Within HSE06, Au replacing Sr (AuSr) in tausonite (O3SrTi) (remark: this charge state isn't settled) is found to have a nearest-neighbour Au–O distance, charge state +3 of 1.98 angstrom, an Au displacement from the ideal lattice site, charge state +3 of 0.66 angstrom, a nearest-neighbour Au–O distance, charge state +1 of 1.98 angstrom, an Au displacement from the ideal lattice site, charge state +1 of 1.45 angstrom, a nearest-neighbour Au–O distance, charge state -1 of 2.62 angstrom and an Au displacement from the ideal lattice site, charge state -1 of 0.05 angstrom.